Calculated properties

formula; space group; method; result
Si₅Ge₃C₂; Cm; r2SCAN; "density 3.853 g/cm^3; mean NN distance 2.039 Å; unit cell dimension a 12.01 Å; lattice parameter b 3.571 Å; unit-cell edge length c 8.854 Å; lattice angle β of the conventional cell 119.8 °"
Na₅SbO₅; C2/m; HSE06; "density 3.658 g/cm^3; mean NN distance 2.122 Å; unit cell dimension a 10.80 Å; lattice parameter b 4.381 Å; unit-cell edge length c 6.408 Å; lattice angle β of the conventional cell 108.6 °"
Zr₈In₄AlGa₃; I4/mmm; r2SCAN; "density 7.267 g/cm^3; mean NN distance 2.963 Å; unit cell dimension a 6.152 Å; unit-cell edge length c 17.21 Å; average distance from Al to its 12 nearest neighbors 2.980 Å; average distance from Ga to its 12 nearest neighbors 2.977 Å"
Mn2Hf2ZrS8; C2; HSE06; "density 4.785 g/cm^3; mean NN distance 2.496 Å; unit cell dimension a 12.12 Å; lattice parameter b 7.315 Å; unit-cell edge length c 6.415 Å; lattice angle β of the conventional cell 96.45 °"